DFT results

Task: estimate the r2SCAN+rVV10 result for B_i in rhombohedral Bi2Se3 (#166).
Answer: Q_Bader(B), q = +3 0.83 e and Q_Bader(B), q = +1 0.50 e